Hg3O (P-1) (no spin) was studied in r2SCAN+rVV10, where its volume equals 20 Å³/atom. Within GGA-PBEsol, Pd2GeSb (P-6m2) is found to have a volume of 18 Å³/atom. Y4ZrIn3 (No. 162) was studied in r²SCAN, where its volume equals 28 Å³/atom. PdCuAl2 (Fm-3m) was studied in r2SCANh, where its volume equals 14 Å³/atom.